crystal  symmetry  functional  result  experiment
PbF3  R-3  HSE06+D3  computed least direct gap 4.29 eV; computed band gap with spin-orbit coupling 3.82 eV; density 6.09 g/cm³; energy above competing phases 18 meV/atom  -
copper aluminium ditelluride (CuAlTe2)  P-4m2  DFT-HSE06  computed least direct gap 1.64 eV  CuAlTe2 (I-42d): band gap = 2.06 eV